Calculated properties

| Compound | Symmetry | Case | measured | Theory | Remark | Result |
|---|---|---|---|---|---|---|
| CdIn2F4 | I4/mmm | - | - | r2SCAN+rVV10 | - | calculated E_g 0.90 eV |
| Zn3SeS2 | Cc | V_Se | - | the study of a defect in DD-RSH-CAM (with r2SCAN's lattice and size correction) | - | depth of the defect donor level below the conduction band edge (DD-RSH-CAM functional) 1.77 eV; DD-RSH-CAM acceptor transition level of the defect relative to the valence band maximum 3.26 eV; DD-RSH-CAM depth of the defect's deepest level from the nearer band edge 1.77 eV |
| Cd5BeSe6 | C2 | NSP calculation | - | HSEsol | - | calculated E_g 1.80 eV |
| NaInW2O8 | P2/c | - | - | r2SCAN+rVV10 | - | net magnetic moment μ 0.00 μ_B/atom |
| Ca7Pd8InTe8O48 | P1 | - | - | r2SCANh | - | density ρ 5.53 g/cc; formation energy ΔE_cp relative to the most competing phases 14 meV atom⁻¹ |
| Hf3Fe8Ga | R3m | - | - | r2SCAN | - | calculated E_g 0.00 eV |
| Sc2NiIn2Sn4 | Cmmm | - | - | RPA on RPBE's orbitals, for r2SCAN+rVV10's lowest face | - | RPA surface energy 0.96 J/m2 |
| HfTe3 | P2_1/m | (102)-oriented surface | - | rev-vdW-DF2 | perhaps lowered by a distortion | surface energy σ 0.32 J/m2 |
| roemerite (Fe3(SO4)4·14H2O) | - | - | - | r2SCAN+rVV10 | - | calculated E_g 0.00 eV |
| AgMo6S8 | R-3 | - | - | r2SCAN | - | mean atomic volume 18.3 Å^3/atom |
| PrB2O4Cl | P-1 | - | - | HSE06 | or more, without spin-orbit coupling | maximum effective mass of holes over all directions with the HSE06 hybrid functional 50 mₑ |
| BaGe2P2 | P42mc | - | - | the study of doping limits (r2SCAN, against HSE06's band edges) | - | n-type Fermi-level pinning position below the conduction band edge -0.05 eV; p-type dopability limit above the valence band edge -0.08 eV |
| inverse spinel NiGa2O4 | Imma | (211)-oriented surface | - | r2SCAN | may be polar | surface energy σ 1.67 J/m2 |
| NaCl-type InAs | - | (311)-oriented surface | InAs (F-43m): work function 4.55 eV (300 K, photoelectric emission) | r2SCAN | - | work function Φ 4.75 eV |
| tetragonal TlSe | - | - | - | r2SCAN+rVV10 | - | modulus of elasticity in shear 15 GPa; Young's modulus (Y) 40 GPa |
| MnCo5Ga4 | R-3m | - | - | r2SCAN | the magnetic order is undecided | maximum on-site magnetic moment 3.28 μ_B; magnetization 0.00 T; absolute spin polarisation at the Fermi level 0.00 %; lowest energy among non-FM spin configurations, referenced to FM -1 meV per magnetic atom |